Computed values

When KTlPb2S3 in C2/m is calculated with r2SCAN+rVV10, the ρ_calc is 5.74 g/cc and the E_coh is 3.39 eV/atom.

When Ca2FeO4 in I4/mmm is calculated with DFT-r2SCAN, the ρ_calc is 4.07 g/cc, the E_coh is 5.43 eV/atom and the DOS at the Fermi level is 0.111 per eV per atom.

When K2NaScP2 in Ibam is calculated with DFT-r2SCAN, the ρ_calc is 2.09 g/cc, the decomposition energy ΔEd (compound minus competing phases) is -47 meV atom⁻¹ and the E_coh is 3.16 eV/atom.

We ran r2SCAN+U on Ba2NiRhO6 in Fm-3m and found that its ρ_calc is 6.84 g/cc and its decomposition energy ΔEd (compound minus competing phases) is 17 meV atom⁻¹.

When Hf2WO7 in P-3 is calculated with DFT-PBE, the ρ_calc is 7.13 g/cc, the decomposition energy ΔEd (compound minus competing phases) is 88 meV atom⁻¹ and the E_coh is 7.17 eV/atom.

When K5AuSb2 in Pmmn is calculated with r2SCAN+rVV10, the ρ_calc is 3.62 g/cc, the E_coh is 2.18 eV/atom and the DOS at the Fermi level is 0.028 per eV per atom.

When YPdGa in Pnma is calculated with DFT-PBE, the ρ_calc is 7.36 g/cc, the decomposition energy ΔEd (compound minus competing phases) is -62 meV atom⁻¹, the E_coh is 4.41 eV/atom and the DOS at the Fermi level is 0.62 per eV per atom.

When AlAsO4 in P21212 is calculated with DFT-r2SCAN, the ρ_calc is 5.22 g/cc, the decomposition energy ΔEd (compound minus competing phases) is 62 meV atom⁻¹ and the E_coh is 5.08 eV/atom. When AlAsO4 (trigonal, P3121) is measured, the density is 3.25 g/cm³ (298 K).

We ran r2SCAN+D4 on AgHg2Xe2I5 in Cm and found that its ρ_calc is 5.07 g/cc and its decomposition energy ΔEd (compound minus competing phases) is 19 meV atom⁻¹.

We ran DFT-r2SCAN on GdPd6In in Fm-3m and found that its ρ_calc is 11.34 g/cc, its decomposition energy ΔEd (compound minus competing phases) is 14 meV atom⁻¹, its E_coh is 4.54 eV/atom and its DOS at the Fermi level is 0.41 per eV per atom.

When K3GdF6 in P21/c is calculated with r2SCAN+rVV10, the ρ_calc is 3.50 g/cc, the decomposition energy ΔEd (compound minus competing phases) is 48 meV atom⁻¹ and the E_coh is 4.79 eV/atom.

We ran r2SCAN+rVV10 on V2O5 in C2/m and found that its ρ_calc is 3.33 g/cc, its decomposition energy ΔEd (compound minus competing phases) is 40 meV atom⁻¹ and its E_coh is 5.90 eV/atom. In the lab, V2O5 (Pmmn) shows a cohesive energy of 5.6292 eV per atom (0 K). In the lab, V2O5 (rhombic, Pmmn) shows a density of 3.357 g/cm³ (291 K).

When BaSrTi2O6 in Cm is calculated with DFT-r2SCAN, the ρ_calc is 5.55 g/cc and the E_coh is 6.45 eV/atom.

We ran DFT-r2SCAN on Ba2Sc2O5 in I4122 and found that its ρ_calc is 5.16 g/cc and its E_coh is 6.30 eV/atom.

When W3Se4Br2Cl2 in Cm is calculated with r2SCAN+rVV10, the ρ_calc is 7.25 g/cc, the decomposition energy ΔEd (compound minus competing phases) is -8 meV atom⁻¹ and the E_coh is 4.52 eV/atom.

We ran r2SCAN+U+rVV10 on Cs2AgFeCl6 in Cm and found that its ρ_calc is 3.99 g/cc and its DOS at the Fermi level is 0.088 per eV per atom.

When BiVO4 in Cmcm is calculated with DFT-PBE, the ρ_calc is 7.02 g/cc, the decomposition energy ΔEd (compound minus competing phases) is 187 meV atom⁻¹ and the E_coh is 5.19 eV/atom. Measurements on BiVO4 (pucherite, Pbcn) find a density of 6.57 g/cm³ (calculated from X-ray cell).

We ran DFT-r2SCAN on Na2Ag2SnO4 in C2/m and found that its ρ_calc is 5.38 g/cc, its decomposition energy ΔEd (compound minus competing phases) is 145 meV atom⁻¹ and its E_coh is 3.69 eV/atom.

We ran DFT-r2SCAN on RbAlF4 in P-62m and found that its ρ_calc is 3.58 g/cc, its decomposition energy ΔEd (compound minus competing phases) is 8 meV atom⁻¹ and its E_coh is 4.95 eV/atom.

We ran DFT-PBE on ZrMnH3 in Cmcm and found that its ρ_calc is 6.06 g/cc, its decomposition energy ΔEd (compound minus competing phases) is 48 meV atom⁻¹, its E_coh is 3.69 eV/atom and its DOS at the Fermi level is 0.26 per eV per atom.

When LiLuTi2O6 in R3 is calculated with DFT-r2SCAN, the ρ_calc is 5.59 g/cc, the decomposition energy ΔEd (compound minus competing phases) is 5 meV atom⁻¹ and the E_coh is 6.57 eV/atom.

We ran r2SCAN+U on CoFeCrO4 in Imma and found that its ρ_calc is 5.26 g/cc.

When AuBe2N in P-3m1 is calculated with DFT-r2SCAN, the ρ_calc is 9.06 g/cc, the E_coh is 4.62 eV/atom and the DOS at the Fermi level is 0.12 per eV per atom.

When Rb2MoBr6 in I4/mmm is calculated with DFT-r2SCAN, the ρ_calc is 4.15 g/cc, the decomposition energy ΔEd (compound minus competing phases) is -48 meV atom⁻¹ and the E_coh is 3.02 eV/atom.